Computed values

| Compound | Space group | Case | Functional | Theoretical band gap [eV] |
|---|---|---|---|---|
| ZnGaSnBi$_{3}$ | Imm2, No. 44 | +4.5% shear strain between [001] and [100] | HSE06 | 0.00 |
| NiPd$_{5}$Si$_{3}$ | I$\bar{4}$m2, No. 119 | - | HISS | 0.00 |